Simulation summary

GGA-PBEsol predicts that rhombohedral Nb3N2 [R-3c] has an atomic volume of 12.2 Å^3/atom. r²SCAN predicts that tetragonal Fe4Pt3Ga [I4/mmm] has a largest site-resolved magnetic moment of 3.14 Bohr magnetons, a μ0M of 1.36 T, an absolute value of the spin polarization at EF of 61 % and a ferromagnetic stabilization energy relative to the lowest competing magnetic order of 67 meV per magnetic atom. r²SCAN gives hexagonal ThNi2Al3 [P6/mmm] an atomic volume of 16.4 Å^3/atom. r²SCAN predicts that Cu4WO5 [P42/mcm] has an atomic volume of 12.8 Å^3/atom. r2SCANh predicts that triclinic Li27Mg6Mn5N22 [P1] has a crystal density of 2.55 g/cm3 and an energy relative to competing phases of 55 meV/atom. r2SCAN+DMFT at 600 K with a fixed double counting, paramagnetic gives cubic Ti3VRu8Ge4 [Pm-3m] (double counting: fixed, bands: r2scan, kelvin: 600) a DMFT-calculated electronic gap of the paramagnet of 0.0 eV, a largest screened local moment along one axis from paramagnetic DMFT of 0.98 Bohr magnetons and a maximum root-mean-square z component of the instantaneous local moment in DMFT of 1.94 Bohr magnetons. r2SCAN+U gives rhombohedral LiCuMg3Ni3O8 [R-3m] a largest site-resolved magnetic moment of 1.70 Bohr magnetons, a μ0M of 0.64 T and a ferromagnetic stabilization energy relative to the lowest competing magnetic order of 1 meV per magnetic atom. r²SCAN predicts that SbO2 [P-1] has an incompressibility of 61 GPa. Experimentally, SbO2 (β) has a bulk modulus of 105 GPa.